RuIrGeSi [P4mm] | PBEsol+DMFT | largest paramagnetic-state d-shell local moment at long times: 0.047 Bohr magnetons | maximum instantaneous local moment of a d shell: 1.422 Bohr magnetons | quasiparticle mass enhancement factor m*/m_b: 1.053
PtCo₂Cu₃ [P-6m2, #187] | PBEsol+DMFT | largest paramagnetic-state d-shell local moment at long times: 1.274 Bohr magnetons | maximum instantaneous local moment of a d shell: 1.760 Bohr magnetons | quasiparticle mass enhancement factor m*/m_b: 3.539
FeIr₇ [Fm-3m, #225] | PBEsol+DMFT (remark: not the ground state) | largest paramagnetic-state d-shell local moment at long times: 1.626 Bohr magnetons | maximum instantaneous local moment of a d shell: 2.348 Bohr magnetons | quasiparticle mass enhancement factor m*/m_b: 1.575
CoW [Pm-3m, #221] | PBEsol+DMFT (remark: not the ground state) | largest paramagnetic-state d-shell local moment at long times: 0.801 Bohr magnetons | maximum instantaneous local moment of a d shell: 1.589 Bohr magnetons | quasiparticle mass enhancement factor m*/m_b: 1.860
VPt₂Se₄Te₂ [C2/m, #12] | PBEsol+DMFT | largest paramagnetic-state d-shell local moment at long times: 1.953 Bohr magnetons | maximum instantaneous local moment of a d shell: 2.436 Bohr magnetons | quasiparticle mass enhancement factor m*/m_b: 3.107
CrRh₄ [I4/m, #87], uniaxially strained by -1% along [100] | PBEsol+DMFT | largest paramagnetic-state d-shell local moment at long times: 1.815 Bohr magnetons | maximum instantaneous local moment of a d shell: 2.741 Bohr magnetons | quasiparticle mass enhancement factor m*/m_b: 2.105
YTiZr [P3m1] | PBEsol+DMFT | largest paramagnetic-state d-shell local moment at long times: 0.346 Bohr magnetons | maximum instantaneous local moment of a d shell: 1.698 Bohr magnetons | quasiparticle mass enhancement factor m*/m_b: 1.160
RuCuAl₄ [P3m1, #156] | PBEsol+DMFT | largest paramagnetic-state d-shell local moment at long times: 0.220 Bohr magnetons | maximum instantaneous local moment of a d shell: 1.507 Bohr magnetons | quasiparticle mass enhancement factor m*/m_b: 1.175